## amorphous InGaZnO4 (cooled at 270 K/ps), O atom (bonded to 1 In, 1 Ga and 1 Zn; 2.93 Å from the defect) at interstitial H (charge -1; as H on metal; nearest metals Ga at 1.6 Å, Zn at 3.0 Å, In at 3.0 Å, Zn at 3.1 Å and Ga at 3.2 Å)
DFT-r2SCAN results
remark: such values missed their lab check; a learned potential made the glass; usually not the lowest form at this charge; includes a lasting rearrangement of the glass
quadrupole coupling C_Q of ¹⁷O: 4.78 MHz
field-gradient asymmetry η: 0.65